[DFT-PBE] Sc2AlN3 (space group I4/mmm, #139), neutral aluminum antisite on the scandium site, cell size N_atoms = 30: average outward relaxation of the first-neighbor shell around the defect = -0.070 Å, maximum atomic displacement in the host lattice = 0.082 Å
[DFT-PBEsol] Cu2ScAlO4 (space group P2/m), neutral Sc-on-Cu antisite (6-fold site), 32-atom cell: average outward relaxation of the first-neighbor shell around the defect = 0.128 Å, maximum atomic displacement in the host lattice = 0.180 Å
[DFT-PBE] rock-salt PbTe (space group Fm-3m), neutral Pb vacancy, 32-atom cell: average outward relaxation of the first-neighbor shell around the defect = 0.027 Å, maximum atomic displacement in the host lattice = 0.042 Å
[PBE+D3(BJ)] MoVS2Te2 (space group P3m1), neutral V vacancy, 24-atom cell: average outward relaxation of the first-neighbor shell around the defect = -0.046 Å, maximum atomic displacement in the host lattice = 0.153 Å